Computed values

GGA-PBEsol run on CdZnO2 (Cm), neutral Cd vacancy (site 2 of 4), 32-atom cell (remark: doubtful: the moment doesn't fit the electron count, so bands are partly filled on this k-mesh) finished: net spin moment of the cell = 1.605 μB, largest spin moment on one atom = 0.311 μB
BLYP run on Sc2TiZnN (P4/mmm), neutral N interstitial, 30-atom cell, from the pure elements (remark: doubtful: it includes the strain energy of another functional's geometry) finished: formation energy = -2.73 eV
r2SCAN+SOC run on InCa4Sb (P4/mmm, No. 123), (101) face, 17.2 Å slab (remark: doubtful: it includes the strain energy of another functional's geometry) finished: surface energy = 0.48 J/m2
GGA-PBEsol run on ordered W0.5Mo0.5Si (P4mm, No. 99), Mn substituting for Mo (Mn(Mo)), substitution level 1/8 finished: density of states within about 0.4 eV of the Fermi level = 0.347 states/eV per atom